Computed values

At the LAK on r2SCAN geometries level, an O atom (bonded to 1 In and 3 Zn; 3.02 Å from the defect) at interstitial H (charge -1; as a hydroxyl; nearest metals Zn at 2.5 Å, Zn at 2.5 Å, Zn at 2.6 Å, In at 2.6 Å and In at 2.6 Å) in amorphous In-Zn-O with In:Zn = 1:1 (remark: such values missed their lab check; a learned potential made the glass; metals trap two of the electrons, and in HSE06 such forms are almost never as stable as charge +1) shows a quadrupole coupling C_Q of ¹⁷O of -1.56 MHz.
At the DD-PBE0 level, V_O in amorphous In-Zn-O (In:Zn = 5:1 at. ratio) (sample-averaged, EF = CBM, ½O2 reference) (remark: a learned potential made the glass; not checked against measurements) shows a formation energy at the most stable site (charge +2) of 1.58 eV and a formation energy at the most stable site (charge 0) of 2.26 eV.
According to RPBE + transition-state theory with r2SCAN vibrations, hafnium monosilicide [Pnma] (Si-rich by 0.2 at.%) (remark: the same calculation in r2SCAN missed its lab check on diffusion in compounds; a lower path may exist) has a Arrhenius activation energy at 300 °C of the net-transport (not tracer) diffusivity of whole formula units (along c) of 4.45 eV, a log10 of the net-transport (not tracer) diffusivity of whole formula units in cm²/s at 100 °C (along c) of -61.4, a log10 of the net-transport (not tracer) diffusivity of whole formula units in cm²/s at 300 °C (along c) of -40.6 and a log10 of the net-transport (not tracer) diffusivity of whole formula units in cm²/s at 400 °C (along c) of -34.8.
According to CCSD(T)//ωB97X-D3(BJ), the gas-phase ion-pair formation e⁻ + SeCl(NEtMe) → SeCl⁻ + NEtMe⁺ (rearranged) + e⁻ (remark: not checked against measurements) has a thermochemical threshold energy at 0 K of 5.17 eV.